Crystal  Symmetry  Case  Functional  E_surf [J/m²]
ZnAs2  P21/c  (102) surface  DFT (r2SCAN)  0.59